First-principles data

Compound  Symmetry  Functional  Remark  Polycrystalline shear wave velocity [km s⁻¹]  Elastic-constant Debye temperature T_D [K]
AgInSnTe₂Se₂  P1  MACE-MPA-0+D3(BJ) (machine-learned potential)  -  1.480  157.9
Y₂Rh₄AlGa₃  Amm2  PET-MAD-S 1.6 (machine-learned potential)  -  2.494  320.3
scandium monosilicate  Cmc2₁  HSE  -  4.670  685.0
Y₂Ru₄Ge₂AsP  Amm2  HSE  -  3.351  432.5
AuCuGa2Te2Se2  C2  SOGGA  -  1.781  203.7
NbRuIrCo  Pmmm  HSE  -  3.616  501.7
CoRh₃As₄  Pm  PET-OMat-S (machine-learned potential)  -  2.553  342.8
MgGaAlSe₂STe  P1  PET-OMAD-S+D3(BJ) (machine-learned potential)  -  2.142  244.9
La₂Se₃S  Imm2  GGA-PBEsol  -  1.980  217.7
ScYN₂  Pmmm  r²SCAN  -  5.236  730.2
La₆Tl₄AlGa  C2/m  PET-OMat-S (machine-learned potential)  -  1.334  143.4
Ga₂Ge₂O₇  C2/m  GGA-PBEsol  -  3.275  486.9
Pt4Si3Ge  Pm  PET-OMAD-S (machine-learned potential)  -  2.153  291.1
Sr2AgAuO4  C2/m  r²SCAN  -  2.155  288.1
CaCu₂SiS₂Se₂  Fmm2  GGA-PBEsol  doubtful: it relaxed to a cell whose proportions differ from the given one's by over 8%  2.298  280.4
Sr3Zn3BiAs2H3  R3  PET-OMAD-S (machine-learned potential)  -  2.305  283.6
BaSr₅Si₂O₁₀  Fmm2  GGA-PBEsol  -  2.676  365.0
Ti₄Nb₃MoN₄  I4mm  GGA-PBEsol  -  3.406  493.9
AcLu₃O₆  Cm  r²SCAN  -  2.214  306.0
LaCuSb  P-6m2  GGA-PBEsol  -  2.637  302.1
Ba₂TcH₇  Cm  HSE  -  1.810  249.6
Li₂Ga₂SSe₃  C2  r²SCAN  -  2.304  271.2
Cd₂HgS₂Se  P1  PET-OMat-S+D3(BJ) (machine-learned potential)  -  1.668  194.9
Mg2CdZnTe2Se2  Pmm2  PET-MAD-S 1.6 (machine-learned potential)  -  2.001  216.5